## Rb₂KHoF₆ (space group P2₁/c), neutral vacant rubidium site (Va_Rb), Rb-rich regime
r²SCAN results
formation energy E_f: 7.12 eV

## inverse spinel zinc orthostannate (space group Imma), neutral vacant oxygen site (Va_O), Wyckoff site 8h, x = 0, y = 0.02, z = 0.23, oxygen-rich growth
r²SCAN results
formation energy E_f: 4.19 eV

## LaV₃O₉ (space group P2₁/m), neutral vacant vanadium site (Va_V), 4f site (0.44, 0.57, 0.3), under V-rich conditions
r²SCAN results
formation energy E_f: 10.91 eV

## half-Heusler NbCoSb, neutral vacant antimony site (Va_Sb), Sb-rich regime
r²SCAN results
remark: ends as Nb on Sb's site beside a vacancy of Nb
formation energy E_f: -1.44 eV

## CaCuP₂O₇ (space group P2₁/c), neutral vacant calcium site (Va_Ca), Ca-rich regime
r²SCAN results
formation energy E_f: 10.73 eV

## NbNi4P16 (space group C2/c), neutral P vacancy, site 8f at 0.21 0.44 0.05, P-rich
r²SCAN results
formation energy E_f: 0.77 eV

## LiH₂C₅O₄ (space group P-1), neutral vacant lithium site (Va_Li), Li-rich regime
r²SCAN results
formation energy E_f: 5.98 eV

## NiCr₂S₄ (space group C2/m), neutral vacant sulfur site (Va_S), S-rich chemical potentials, position 4i, (x, y, z) = (0.37, 0, 0.02)
r²SCAN results
formation energy E_f: 2.74 eV